First-principles data

Calculations on the V_O–La_Hf defect associate at the (011) wall between head-to-tail 90° domains in polar Pca2₁ HfO2 (a twin that exchanges b and c, by the operation (a,c,b), charge +1, defect at (0, 0, 0) and (0.25, -0.25, -0.25) of the non-polar parent's cell, 3-fold O site, one defect per 74 Å² of wall) with r2SCAN+rVV10 yield a shortest bond of La (at its best place at the wall) of 2.19 Å, a Bader charge of La (at its best place at the wall) of 2.12 e, a shortest bond of La (in its preferred domain) of 2.19 Å and a Bader charge of La (in its preferred domain) of 2.11 e. Calculations on La in place of Hf at the 180° domain wall on (110) in polar orthorhombic (Pca21) Hf0.5Zr0.5O2 (with the tetragonal pattern reversed and the polar layers in register, cations ordered in planes that alternate along c, charge -1, defect at (0.5, 0.5, 0) of the non-polar parent's cell, one defect per 74 Å² of wall) with r2SCAN+rVV10 yield a shortest bond of La (at its best place at the wall) of 2.22 Å, a Bader charge of La (at its best place at the wall) of 2.13 e, a shortest bond of La (in its preferred domain) of 2.21 Å and a Bader charge of La (in its preferred domain) of 2.14 e.